DFT results

Crystal; Symmetry; Case; Functional; Remark; Result
Ba3PCl3; Pm-3m; -; r2SCAN+rVV10; -; computed band gap Eg 1.16 eV
Bi6PbO12(01-1) surface; P1; -; r²SCAN; may be polar; specific surface energy 0.39 J m-2
MgSb2O4; P42/mbc; temperature: 900, bands: hse06, carriers: electrons, doping: 19; AMSET without the carriers' screening of phonons (r2SCAN's bands fitted to HSE06's, with spin-orbit coupling); -; "n-type carrier mobility at 900 K computed with AMSET 2 cm²/Vs; μe (AMSET, 900 K, second-best axis) 1 cm²/Vs; POP share of the total electron scattering rate at 900 K (pure crystal) 94 %; electron POP scattering rate at 900 K (undoped crystal) 671.2 per ps; μn from AMSET at 900 K and 10¹⁹ electrons/cm³ 2 cm²/Vs; AMSET n-type conductivity at 900 K for n = 10¹⁹ cm⁻³ 3 S/cm"
HfSr2Se4; Pbam; temperature: 900, bands: hse06, carriers: electrons, doping: 19; strained cells' levels (r2SCAN, without spin-orbit coupling); -; deformation potential constant E1 for electrons 2.1 eV
SnCdCuK2Cs2As; Pmma; -; r²SCAN; -; "mass per unit volume 4.01 g/cc; energy relative to competing phases 44 meV per atom; cohesive energy (E_coh) 2.10 eV/atom"
Al2RuTiSi2; F222; -; r²SCAN; -; "shear modulus μ 79 GPa; Young's modulus (Y) 203 GPa"
PtNi8; I4/mmm; -; r²SCAN; -; magnetization M 0.73 Bohr magnetons per atom
Y2NBrF; P-3m1; -; r2SCAN+D4; -; "plasma energy (minimum over polarisation directions) 0.63 eV; plasma frequency anisotropy ωp,mid/ωp,max along the principal axes 1; solar absorptivity of a planar surface 62 %"
HfMg2B6; P6/mmm; -; r2SCAN+rVV10; -; bulk elastic modulus 176 GPa
ThOs4Sb12; Im-3; -; r²SCAN; -; magnetization M 0.00 Bohr magnetons per atom
NiAu2GeO4; P2/m; -; r2SCAN+U; -; cell volume per atom 11.9 Å3/atom
LiAl3Si6; Pmma; -; GGA-PBEsol; -; "mass per unit volume 2.31 g/cc; energy relative to competing phases 79 meV per atom; N(EF) 0.21 per eV per atom"
GaScO3; Pna21; -; r²SCAN; -; magnetization M 0.00 Bohr magnetons per atom
LiIn2S4; Fd-3m; -; DFT-LDA; -; bulk elastic modulus 56 GPa
FeF3(110) surface; Pm-3m; -; r2SCAN+U; -; specific surface energy 0.55 J m-2
BaSe2; C2/c; temperature: 300; Boltzmann equation in r2SCAN+rVV10; -; "isotropic average of the lattice thermal conductivity tensor at 300 K (Boltzmann transport, r2SCAN meta-GGA) 1.91 W/m-K; max-to-min anisotropy ratio of the phonon thermal conductivity at 300 K from r²SCAN BTE calculations 1.52; relative coherence contribution to the lattice thermal conductivity at 300 K (BTE, r2SCAN) 5.77 %"